DFT results

Within r²SCAN, Mg₂Cu₅Ga₄ (Fmmm, no. 69) is found to have an electrons per atom (filled shells, Cu 3d) of 9.7, a band centre from the Fermi level (filled shells, Cu 3d) of -3.57 eV, an electrons per atom (filled shells, Ga 4s) of 1.3, a band centre from the Fermi level (filled shells, Ga 4s) of -6.90 eV, an electrons per atom (filled shells, Ga 4p) of 2.8 and a band centre from the Fermi level (filled shells, Ga 4p) of -3.57 eV.
CrPd₁₂Sb₃ (P4/mmm, no. 123) was studied in r²SCAN, where its electrons per atom (filled shells, Cr 3d) equals 4.8, its band centre from the Fermi level (filled shells, Cr 3d) equals -1.47 eV, its electrons per atom (filled shells, Pd 4d) equals 9.4, its band centre from the Fermi level (filled shells, Pd 4d) equals -2.97 eV, its electrons per atom (filled shells, Sb 5s) equals 1.6 and its band centre from the Fermi level (filled shells, Sb 5s) equals -10.04 eV.
GdO₂ (C2/m, no. 12) was studied in r²SCAN, where its electrons per atom (filled shells, Gd 5d) equals 1.2, its band centre from the valence band top (filled shells, Gd 5d) equals -2.69 eV, its electrons per atom (filled shells, Gd 4f) equals 7.1, its band centre from the valence band top (filled shells, Gd 4f) equals -2.47 eV, its electrons per atom (filled shells, O 2p) equals 4.6 and its band centre from the valence band top (filled shells, O 2p) equals -2.49 eV.
Within r²SCAN, Rh4Ge3As (Pm) is found to have an electrons per atom (filled shells, Rh 4d) of 8.3, a band centre from the Fermi level (filled shells, Rh 4d) of -2.78 eV, an electrons per atom (filled shells, Ge 4s) of 1.4, a band centre from the Fermi level (filled shells, Ge 4s) of -9.01 eV, an electrons per atom (filled shells, Ge 4p) of 2.6 and a band centre from the Fermi level (filled shells, Ge 4p) of -3.74 eV.
RbBaCoH₆ (F-43m, no. 216) was studied in r²SCAN, where its electrons per atom (filled shells, Rb 4p) equals 6.0, its band centre from the valence band top (filled shells, Rb 4p) equals -10.14 eV, its electrons per atom (filled shells, Ba 5p) equals 6.0, its band centre from the valence band top (filled shells, Ba 5p) equals -12.39 eV, its electrons per atom (filled shells, Co 3d) equals 7.9 and its band centre from the valence band top (filled shells, Co 3d) equals -0.62 eV.
HgC4N2H4Cl2 (Imma) was studied in r²SCAN+rVV10, where its electrons per atom (filled shells, Hg 5d) equals 10, its band centre from the valence band top (filled shells, Hg 5d) equals -5.15 eV, its electrons per atom (filled shells, C 2p) equals 2.7, its band centre from the valence band top (filled shells, C 2p) equals -5.39 eV, its electrons per atom (filled shells, N 2p) equals 3.0 and its band centre from the valence band top (filled shells, N 2p) equals -4.60 eV.
Within r²SCAN, NbNi3Zn2 (P4/mmm) is found to have an electrons per atom (filled shells, Nb 4d) of 4.4, a band centre from the Fermi level (filled shells, Nb 4d) of -2.54 eV, an electrons per atom (filled shells, Ni 3d) of 9.0, a band centre from the Fermi level (filled shells, Ni 3d) of -2.03 eV, an electrons per atom (filled shells, Zn 3d) of 10 and a band centre from the Fermi level (filled shells, Zn 3d) of -7.49 eV.
Ca₆Ga₂Sb (Immm, no. 71) was studied in r²SCAN, where its electrons per atom (filled shells, Sb 5p) equals 4.7 and its band centre from the Fermi level (filled shells, Sb 5p) equals -2.62 eV.
Sc₃IrAl₃Ge₂ (P-62m, no. 189) was studied in r²SCAN, where its electrons per atom (filled shells, Ge 4s) equals 1.3, its band centre from the Fermi level (filled shells, Ge 4s) equals -9.55 eV, its electrons per atom (filled shells, Ge 4p) equals 3.3 and its band centre from the Fermi level (filled shells, Ge 4p) equals -3.48 eV.
Within r²SCAN, La₂PdSi₃ (Fmmm, no. 69) is found to have an electrons per atom (filled shells, La 5d) of 2.1, a band centre from the Fermi level (filled shells, La 5d) of -2.36 eV, an electrons per atom (filled shells, La 4f) of 0.2, a band centre from the Fermi level (filled shells, La 4f) of -1.96 eV, an electrons per atom (filled shells, Pd 4d) of 9.2 and a band centre from the Fermi level (filled shells, Pd 4d) of -3.68 eV.
Within r²SCAN, YSc₃In₄ (Pmma, no. 51) is found to have an electrons per atom (filled shells, In 5p) of 2.4 and a band centre from the Fermi level (filled shells, In 5p) of -2.58 eV.
Ta₂Nb₁₀InSn₃ (Pmmm, no. 47) was studied in r²SCAN, where its electrons per atom (filled shells, In 5p) equals 2.3, its band centre from the Fermi level (filled shells, In 5p) equals -2.44 eV, its electrons per atom (filled shells, Sn 5s) equals 1.2, its band centre from the Fermi level (filled shells, Sn 5s) equals -8.40 eV, its electrons per atom (filled shells, Sn 5p) equals 2.9 and its band centre from the Fermi level (filled shells, Sn 5p) equals -3.27 eV.
Within r²SCAN+rVV10, Cs₂NbBr₄F₂ (C2/m, no. 12) is found to have an electrons per atom (filled shells, F 2p) of 5.5 and a band centre from the valence band top (filled shells, F 2p) of -5.92 eV.
Within r²SCAN, SrBi₂TiO₆ (R3, no. 146) is found to have an electrons per atom (filled shells, Bi 6s) of 1.7, a band centre from the valence band top (filled shells, Bi 6s) of -8.43 eV, an electrons per atom (filled shells, Bi 6p) of 1.4, a band centre from the valence band top (filled shells, Bi 6p) of -3.68 eV, an electrons per atom (filled shells, Ti 3d) of 2.0 and a band centre from the valence band top (filled shells, Ti 3d) of -3.04 eV.
Within r²SCAN, Ba₃Zn₁₀In (Immm, no. 71) is found to have an electrons per atom (filled shells, Ba 5p) of 6.0, a band centre from the Fermi level (filled shells, Ba 5p) of -13.59 eV, an electrons per atom (filled shells, Zn 3d) of 10, a band centre from the Fermi level (filled shells, Zn 3d) of -7.40 eV, an electrons per atom (filled shells, In 5s) of 1.7 and a band centre from the Fermi level (filled shells, In 5s) of -5.32 eV.
MgCoSn (Pnma) was studied in r²SCAN, where its electrons per atom (filled shells, Co 3d) equals 8.1, its band centre from the Fermi level (filled shells, Co 3d) equals -1.74 eV, its electrons per atom (filled shells, Sn 5s) equals 1.6, its band centre from the Fermi level (filled shells, Sn 5s) equals -7.82 eV, its electrons per atom (filled shells, Sn 5p) equals 3.5 and its band centre from the Fermi level (filled shells, Sn 5p) equals -2.99 eV.
AgTh₂(PO₄)₃ (Cc, no. 9) was studied in r²SCAN, where its electrons per atom (filled shells, Ag 4d) equals 10, its band centre from the valence band top (filled shells, Ag 4d) equals -0.59 eV, its electrons per atom (filled shells, Th 6d) equals 1.3, its band centre from the valence band top (filled shells, Th 6d) equals -4.36 eV, its electrons per atom (filled shells, Th 5f) equals 0.5 and its band centre from the valence band top (filled shells, Th 5f) equals -3.03 eV.
Within r²SCAN, gadolinium hafnate (C2/m, no. 12) is found to have an electrons per atom (filled shells, O 2p) of 4.9 and a band centre from the valence band top (filled shells, O 2p) of -1.65 eV.
Within r²SCAN+U, CoNpF₆ (R-3m, no. 166) is found to have an electrons per atom (filled shells, Co 3d) of 7.1, a band centre from the valence band top (filled shells, Co 3d) of -2.03 eV, an electrons per atom (filled shells, Np 6d) of 1.1, a band centre from the valence band top (filled shells, Np 6d) of -4.40 eV, an electrons per atom (filled shells, Np 5f) of 3.6 and a band centre from the valence band top (filled shells, Np 5f) of -0.81 eV.
Within r²SCAN, B19 Mg₀.₅Cd₀.₅ is found to have an electrons per atom (filled shells, Cd 4d) of 10 and a band centre from the Fermi level (filled shells, Cd 4d) of -9.43 eV.
Within r²SCAN, Zr₂Pt₃Ga₅ (Cmc2₁, no. 36) is found to have an electrons per atom (filled shells, Ga 4p) of 2.2 and a band centre from the Fermi level (filled shells, Ga 4p) of -3.72 eV.
Nb₄Mo₂C₃As₃ (C2/c, no. 15) was studied in r²SCAN, where its electrons per atom (filled shells, As 4s) equals 1.5, its band centre from the Fermi level (filled shells, As 4s) equals -12.05 eV, its electrons per atom (filled shells, As 4p) equals 3.5 and its band centre from the Fermi level (filled shells, As 4p) equals -4.19 eV.
LaY₂ScO (P4/mmm, no. 123) was studied in r²SCAN, where its electrons per atom (filled shells, Sc 3d) equals 1.6, its band centre from the Fermi level (filled shells, Sc 3d) equals -0.65 eV, its electrons per atom (filled shells, O 2p) equals 4.9 and its band centre from the Fermi level (filled shells, O 2p) equals -5.40 eV.
Tl₂LaCeS₄ (P2/m, no. 10) was studied in r²SCAN+rVV10, where its electrons per atom (filled shells, Tl 6s) equals 1.9, its band centre from the valence band top (filled shells, Tl 6s) equals -5.26 eV, its electrons per atom (filled shells, Tl 6p) equals 0.9, its electrons per atom (filled shells, La 5d) equals 1.7, its electrons per atom (filled shells, La 4f) equals 0.2 and its band centre from the valence band top (filled shells, La 4f) equals -2.57 eV.